Computed values

Q: What does ωB97M-V/SMD//B3LYP-D4 with no outer waters give for the aqueous species Ce(C₃H₂O₄)₂(OH)(H₂O)₂²⁻ (distorted pentagonal bipyramidal, doublet, ligand bound by 4 carboxyl O; ligand, in any protonation state: malonate)?
A: The lowest Ce–O(carboxyl) Wiberg bond index is 0.36, the largest Wiberg bond index between Ce and a carboxyl O of the ligand is 0.42, the cerium–hydroxo Wiberg bond order (WBO) is 0.86, the lowest Ce–OH2 Wiberg bond index is 0.23 and the maximum Ce–OH₂ Wiberg bond index is 0.25.